Computed values

1. monoclinic ZnCd₄S₄Se [Cm, monoclinic], neutral vacant S site (site 3 of 4), relative to the pure elements, supercell of 30 atoms: r2SCAN E_form 3.27 eV
2. Sc3Al3WO12 [R3], neutral Al vacancy, 38-atom cell: evGW0@r2SCAN calculated largest Eg near the Fermi energy 3.551 eV, calculated HOMO-LUMO energy gap ΔEHL 3.551 eV
3. monoclinic InCo₂FeN [P2/m, monoclinic], Al substitutional on Co, site fraction 1/12: PBEsol energy of substitution 0.47 eV
4. CdZnSi2P4 [I-4], Hg substituting for Cd, 1 in 5: LDA (remark: doubtful: it includes the strain energy of another functional's geometry) energy of substitution -0.09 eV